DFT results

Q: What does phonons alone in PBEsol, at 300 K give for In1 N1 Th3 in Pm3̄m?
A: The electron mean free path at 300 K is 4.9 nm.

Q: What does GGA-PBEsol give for HfAg2 in I4/mmm?
A: The ΔEf is -0.06 eV/atom.

Task: estimate the HSE06 with spin-orbit coupling result for MgZrS2 in P63/mmc.
Answer: calculated energy gap 0.76 eV

Task: estimate the r²SCAN result for Ga1 Zr2 in I4/mcm.
Answer: D_calc 6.87 g/cm³ and electronic density of states at the Fermi level N(EF) 0.90 per eV per atom

Task: estimate the HSE result for TbPO4 in I41/amd (remark: 4f levels left out).
Answer: calculated energy gap 8.06 eV

Q: What does r²SCAN give for As1 Ca1 H1 Ni1 in P3m1?
A: The electron-phonon resistivity at 300 K is 15.8 uOhm cm.

Task: estimate the r²SCAN result for Cu2 Ge1 Se4 in I4̄2m.
Answer: cell volume per atom 22.6 Å³ per atom

Q: What does Boltzmann equation in PET-MAD, on a structure that the potential relaxed and DFT didn't give for RbAuO2 in Cmcm (temperature: 300)?
A: The average lattice thermal conductivity at 300 K from the Boltzmann transport equation with a machine-learned potential is 4.35 W m⁻¹ K⁻¹, the MLIP-BTE lattice thermal conductivity κL in the best-conducting direction at 300 K is 10.70 W m⁻¹ K⁻¹, the lowest directional lattice thermal conductivity at 300 K from the Boltzmann transport equation with a machine-learning interatomic potential is 0.80 W m⁻¹ K⁻¹, the max-to-min anisotropy ratio of the phonon thermal conductivity at 300 K from BTE calculations with a machine-learned force field is 13.36, the direction-averaged LTC in the isotopically pure limit at 300 K (MLP-based phonon BTE) is 4.37 W m⁻¹ K⁻¹ and the avg. phonon linewidth/frequency (300 K, BTE, ML potential) is 3.0 %.